Simulation summary

| Formula | Space group | Case | Functional | Remark | Result |
|---|---|---|---|---|---|
| ZnHfN2 | P3m1 | (11-20) surface, 9.7 Å film | DFT-PBEsol | - | electron affinity 2.2 eV |
| Sc2ZrO | P63/mmc | - | DFT-HSE06 | - | density of states within about 0.2 eV of the Fermi level 0.612 states/eV per atom |
| Ti3MoCo2Cu2 | P4mm | - | DFT-PBEsol | - | lattice constant a 4.272 Å; lattice constant c 5.766 Å |
| orthorhombic lanthanum tantalate | - | Te-on-Ta substitution (TeTa), site fraction 1/4 | r2SCAN+D3(BJ) | - | substitution energy 8.2 eV |
| Sn3GeSi2N8 | R3m | - | r2SCAN+rVV10 | - | calculated widest gap near the Fermi level 1.623 eV; calculated gap between filled and empty levels 1.623 eV |
| BaCdO2 | Pnma | (001) surface, 11.9 Å film | HSE03 | - | ionization potential 5.9 eV |
| ditungsten boride (W2B) | I4/mcm | - | BLYP | - | density of states within about 0.4 eV of the Fermi level 0.575 states/eV per atom |
| Ti4SnTe8 | R-3m | Sb-on-Te substitution (SbTe) (4-fold site), site fraction 1/16 | DFT-PBEsol | doubtful | substitution energy 0.7 eV |
| NbRu3Ni2Al4 | Amm2 | (010) surface plane, 6.3 Å thick film | HISS | - | work function 4.8 eV |
| PdCuSn4 | Fmmm | neutral Cu-on-Sn antisite, 24-atom cell | DFT-PBEsol | - | density of states within about 0.4 eV of the Fermi level 0.421 states/eV per atom |
| AsSBr | P21/m | 2D slab, layer count 1 | HISS | - | electron affinity 4.6 eV |
| BiSb3Se4Te2 | Cm | sheet, 3 layers | HSE06+D3 | doubtful | ionization potential 5.6 eV |
| TbRh2Ge2 | I4/mmm | (100) surface plane, 8.2 Å thick film | LDA+U | - | net magnetic moment 1.2 μB per atom |
| Ca3MnNiO6 | R-3c | - | evGW0@r2SCAN | not the ground state | calculated widest gap near the Fermi level 4.694 eV; calculated gap between filled and empty levels 4.694 eV |
| K2PbCr2O8 | R-3m | neutral Pb self-interstitial (Pb_i), 26 atoms/cell | DFT-r2SCAN | - | largest shift of a host atom 0.575 Å |
| Ba2NbN3 | C2/c | (001) surface, 19.7 Å film | DFT-r2SCAN | - | surface energy 0.7 J/m² |